Ru₂Ir intermetallic [P6̄m2] by r2SCAN => formation enthalpy -0.03 eV per atom
cesium rubidium rhenium oxide (CsRb₂ReO₄) [I4̄], +2.4% biaxial strain in the (001) plane, other dimensions held by PBEsol (remark: without LO-TO splitting) => maximum zone-center phonon frequency (no LO-TO splitting) 834 cm⁻¹
Na₂MgSiSe₄ [I4̄2m] by PBEsol => formation enthalpy -0.94 eV per atom
Hg₂SeTe [R3m] by r2SCAN => mean atomic volume 32.5 Å³ per atom
silver thallium telluride (AgTlTe) [Pnma] by HSE06 => calculated band gap Eg 1.11 eV
calcium rhodium arsenide (Ca₂Rh₃As) [R3̄m] by PBEsol (remark: without LO-TO splitting) => maximum zone-center phonon frequency (no LO-TO splitting) 276 cm⁻¹
barium antimonide (Ba₂Sb) [I4/mmm] by rev-vdW-DF2 => mean atomic volume 44.0 Å³ per atom
MgLaZnIn₂ intermetallic [I4̄m2] by PET-MAD-S 1.6 (machine-learned potential) => polycrystalline shear modulus in the Voigt-Reuss-Hill approximation 27.81 GPa, Young's modulus (Voigt–Reuss–Hill average) 72.52 GPa, elastic stiffness c11 82.82 GPa, elastic stiffness c12 55.43 GPa, elastic stiffness c13 42.65 GPa, elastic stiffness c33 108.1 GPa